GaN, N-on-Ga antisite defect, charge -1, spin 1/2, about Cs symmetry, nucleus: Ga with 4 N at 1.92 to 1.99 Å, 2.75 Å from the atom with the most spin, mean of 2 alike; DFT-HSE06; CQ(⁶⁹Ga) 15.4 MHz; asymmetry of the EFG tensor 0.53; site spin magnetisation (Voronoi-cell integration) 0.023 electrons; s contribution to the site's PAW-sphere spin magnetisation 0.009 electrons; p-projected spin magnetization within the atom's PAW sphere 0.013 electrons; integrated d spin density inside the atomic PAW sphere 0.004 electrons